Computed values

unsupported (100) slab of rutile TiO₂ (space group P42/mnm) containing 6 cation layers, 2×2 cell, with 5 HF taken up on each face per 54 Å² cell / r2SCAN on r2SCAN+rVV10 geometries (remark: not checked against measurements; these methods wrongly put other TiO2 phases below rutile) / relative energy (bulk P42/mnm rutile plus free HF at 0 K taken as zero): -264.9 meV per cation